Crystal & System & Functional & Remark & Solute binding energy relative to a substitutional site in bulk CoSi, negative if bound [eV] \\
\hline
sulfur substituting for cobalt at the B20 CoSi(001)–O-terminated α-quartz SiO$_2$(0001) coincidence interface & solute replacing the most open Co atom, one per 1.54 nm², 8:7 surface-cell coincidence, 0° rotation, strain on SiO$_2$ 2.9% and 1.8% & r²SCAN & not checked against measurements; an idealized interface, with no sites tried inside the SiO2; the partner has distorted; the host has moments that may be an artifact; the interface was relaxed in a higher electronic state; the solute relaxes over 1 Å off that site & -5.04 \\